Calculated properties

| compound | symmetry | functional | remark | result |
|---|---|---|---|---|
| AlHg₂LiSe₄ | I4̄, no. 82 | HSE12+SOC | - | bulk modulus B_0 46 GPa |
| Ga₂TeS | P4/mmm, no. 123 | MACE-MPA-0 (machine-learned potential) | - | Hill-averaged shear modulus G_H 25.90 GPa; aggregate Young's modulus Y (VRH) 67.20 GPa; elastic constant C11 90.53 GPa; elastic constant C12 43.51 GPa; elastic constant C13 30.75 GPa; elastic constant C33 106.2 GPa |
| ScTi2FeO6 | R3 | r2SCAN meta-GGA | - | lattice constant a 5.166 Å; unit-cell parameter c 13.87 Å; volumetric mass density 4.547 g cm⁻³; mean distance to the closest neighbouring atom 1.969 Å |
| Cd₆W | Fm3̄m, no. 225 | optB88-vdW | - | electronic DOS in a window of about ±0.2 eV centered on the Fermi energy 0.621 states/eV per atom; Hill-averaged shear modulus G_H 39.95 GPa; aggregate Young's modulus Y (VRH) 103.8 GPa; elastic constant C11 120.2 GPa; elastic constant C12 69.34 GPa; elastic constant C44 54.07 GPa |
| PbHg2SeTe2 | P3m1 | SevenNet-0 (machine-learned potential) | - | formation energy per atom -0.23 eV per atom |
| MnScCsCl₆ | P312, no. 149 | MS1 | doubtful: it includes the strain energy of another functional's geometry | formation energy per atom -1.98 eV per atom |
| Cu₄NiPt₅ | P4/mmm, no. 123 | PET-OMat-S (machine-learned potential) | - | elastic constant C44 83.48 GPa; Poisson's ratio (Voigt–Reuss–Hill average) 0.347; longitudinal sound speed in the polycrystalline material 4.207 km s⁻¹; isotropic aggregate V_S 2.036 km s⁻¹; θ_D from elastic constants 284.6 K |
| Hg₆S₃SeTe₂ | Cm, no. 8 | PET-MAD-S 1.6 (machine-learned potential) | - | atomic volume 29.7 Å^3/atom |